{"compound": "bixbyite In₂O₃", "space_group": "Ia3̄, no. 206", "system": "Os-for-In substitution, charge +1, spin 1, on the In site with 6 O at a mean 2.18 Å, about Ci symmetry, nucleus: In with 6 O at 2.12 to 2.22 Å, 3.83 Å from the atom with the most spin, mean of 4 alike", "method": "HSE06", "quadrupole coupling eQVzz/h of ¹¹⁵In [MHz]": -123, "field-gradient asymmetry η": 0.60, "net spin on the atom (in its Voronoi cell) [electrons]": 0.001, "net s spin on the atom (in its PAW sphere) [electrons]": 0.001}